## H interstitial defect in amorphous InGaZnO4
DD-PBE0 results
remark: a learned potential made the glass; not checked against measurements; only 19 of 64 sites gave a value; in r2SCAN it would probably ionise first at some sites; a larger cell would probably lower r2SCAN's barrier at most sites
standard deviation over sites of the lowest single-hop barrier (charge -1, from H on metal to a hydroxyl): 0.40 eV